First-principles data

molecular O2 interstitial defect in a-In2O3, at the edge of a void, settling at charge 0 as a triplet O2 molecule attached by a 2.50 Å O–In bond, the remaining O having zero metal coordination by HSE06 (relaxed in HSE06) (remark: a learned potential made the glass; not checked against measurements, and a related check on crystals missed; one site in one model; includes a lasting rearrangement of the glass) -> effective U of the defect 0.90 eV
amorphous In-Ga-Zn oxide (In:Ga:Zn = 1:2:1), O atom (bonded to 2 Ga and 1 Zn; 2.84 Å from the defect) at an O vacancy (charge 0; the missing O was bonded to 1 In, 2 Ga and 1 Zn; nearest metals In at 1.4 Å, Ga at 1.8 Å, Zn at 2.5 Å, Ga at 2.5 Å and Ga at 3.5 Å) by r2SCAN (remark: such values missed their lab check; a learned potential made the glass) -> C_Q(¹⁷O) 5.29 MHz, quadrupole asymmetry parameter η 0.44
a 3-atom Au cluster on bare TiN(111), ending in Ti, unreacted with the surface by PBEsol (remark: the same calculation in r2SCAN+rVV10 missed its lab check; the program warned about an electronic state; the slab's magnetism may be an artefact) -> energy of the heaped or upright form less the flat-lying form 1.88 eV
wurtzite GaN with 8.33% Lu on the cation sublattice, biaxially strained (-1%) (0001) film, single Ga44Lu4N48 SQS, coherent polarization reversal through the layered hexagonal phase by r²SCAN+rVV10 (remark: not checked against measurements) -> polarization switching barrier 567.0 meV per formula unit, energy of the polarization-reversed state with respect to the starting state, for a fixed dopant arrangement 0.1 meV per formula unit, P_sp (half the switching charge along c) 133.0 μC cm⁻²
gas-phase dissociation GeCl3(OMe)⁺ → GeCl2(OMe) + Cl⁺ by ωB97M-V//ωB97X-D3(BJ) (remark: not checked against measurements) -> 0 K dissociation energy 6.61 eV
aqueous conversion of [Pb(HPO4)(H2O)3] (seesaw, singlet, ligand bound by 1 phosphoryl O, protonated at phosphoryl O) to [Pb(HPO4)(H2O)4] (square pyramidal, singlet, ligand bound by 1 phosphoryl O, protonated at phosphoryl O), balanced by liquid water; ligand, in any protonation state: phosphate by ωB97M-V/SMD//B3LYP-D4 with 12 explicit outer waters and a learned potential's vibrations (remark: not checked against measurements; unsure by about 10 kJ/mol) -> ΔG°(25 °C) 5.0 kJ mol⁻¹
p(2×2) asymmetric-dimer phase of bare Si(100), band of the rock of CH3 bonded to C (mixed with the C-C stretch of CH3 bonded to C; N-C stretch of CH3 bonded to N; the 3rd highest in wavenumber of 4 such; 2 modes per cell) at the reacting site after the step Hf(NEtMe)4 → Hf(NEtMe)3* + NEtMe*, 1.2 nm² surface cell by PBEsol (remark: not checked against measurements; the product may have lower forms) -> integrated IR absorption intensity per cell, polarised along the surface normal 15 km/mol
the sublimation Al2(C8H15N2)2(Me)4(s) → Al2(C8H15N2)2(Me)4(g) (C8H15N2 has SMILES CC(C)(C)N=C1CCC[N-]1), molecular crystal, space group P21/c, 4 formula units per primitive cell by rev-vdW-DF2 (remark: this method missed its lab check on differences between like compounds; this functional's sublimation energies depend on the pseudopotentials) -> static-lattice sublimation energy 147.5 kJ mol⁻¹, sublimation enthalpy at 298 K, estimated as the static lattice energy magnitude minus 2RT 142.5 kJ mol⁻¹, ΔE (crystal → unrelaxed gas-phase molecules) 154.4 kJ mol⁻¹, conformational energy change from the in-crystal to the relaxed gas-phase geometry -6.9 kJ mol⁻¹
β-gallium oxide, Cu incorporated on the Ga sublattice (Cu_Ga), global-minimum configuration found for each charge state by HSE06 (remark: the supercell may bias an open shell's anisotropy; not checked against measurements) -> minimum principal component of the elastic dipole tensor for q = 0 (positive = expansive) -1.3 eV, intermediate eigenvalue of the elastic dipole tensor in charge state 0 (positive for lattice expansion) -1.2 eV, elastic dipole tensor, max. principal value (q = 0, > 0 for expansion) -0.8 eV
amorphous Ta2O5 with 4.7 OH/nm², reaction O-H* + AlMe2Cl → O-AlMeCl* + CH4 (first ligand exchange), 1.27 nm² supercell by ωB97M-V//r²SCAN+rVV10 (remark: not checked against measurements; one patch of a glass that a learned potential made; other bonds change too) -> E_ads before reaction (negative = bound) -2.26 eV
gaseous CrO2(OEt)2 by PBE0-D3(BJ) -> shortest center-to-ligand Cr-O distance 1.553 angstrom, d_max(Cr-O), center to ligand 1.728 angstrom, IAO partial charge of the central Cr atom 1.50 e, Q_Bader of the central Cr 2.19 e
reaction C2H2* → 2 CH* on Ni/Si-terminated NiSi(010) (axes b < a < c) by RPBE//rev-vdW-DF2 (remark: not checked against measurements) -> reaction energy relative to isolated adsorbed species, without coadsorbate interactions 0.07 eV
free-standing InSe monolayer with an In adatom by r²SCAN+rVV10 -> lowest-energy charge state for a mid-gap Fermi level 1 e
3C-silicon carbide, B incorporated on the C sublattice (B_C), 3C polytype, charge +1, spin 1, about C3v symmetry, nucleus: Si with 3 C at 1.86 to 1.88 Å and 1 B at 2.02 Å, 2.02 Å from the atom with the most spin, mean of 3 alike by r²SCAN on HSE06 geometries (remark: the ground state is unsure) -> Voronoi spin population of the atom 0.078 electrons
clean AlN(10-10), reaction SiH4(g) → SiH3* + H* (dissociative adsorption; SiH3 goes to the Al atom and H to the N atom) at two top atoms that surface each other across a trough (bare Al and bare N), 1.23 nm² cell by r²SCAN+rVV10 (remark: this method missed its lab check on barriers) -> activation energy from the adsorbed state 0.57 eV, apparent activation energy (TS relative to the separated reactants) 0.02 eV, reverse activation barrier E_a(rev) 1.60 eV
a Si dangling bond (backed by three C) with added H near the interface of SiO2 on 4H-SiC(1-100), 0.4 Å into the 4H-SiC from interface 2 by HISS (remark: one site in one model; a nearby site is lower; a lower state of another sort isn't counted; a lower structure may be missing; the same calculation in HSE06 missed its lab check) -> H binding energy at fixed charge state q = 0 (free-atom reference, positive = bound) 3.86 eV